Calculated properties

Q: What does r2SCAN give for ordered Mg₀.₁₂₅Zn₀.₈₇₅O [#156]?
A: The volume is 11.8 Å³/atom.

Q: What does self-consistent phonons (a learned potential corrected by r2SCAN+rVV10, on DFT's structure as the potential relaxed it when warm) give for Na2CdSnS4 [I-4] (temperature: 300)?
A: The anharmonicity σ, without zero-point motion, at 300 K by SCPH in a potential corrected to r2SCAN is 0.32.

Q: What does r2SCAN+rVV10 give for the (0001) surface of Mg2Al2Se4S [P-3m1]?
A: The ionization energy is 5.21 eV.

Q: What does HSEsol give for sulvanite-type copper tantalum selenide?
A: The electronic permittivity is 5.97, the lowest optical vibration at Γ is 73 cm⁻¹ and the highest vibration at Γ, with the longitudinal shift is 295 cm⁻¹.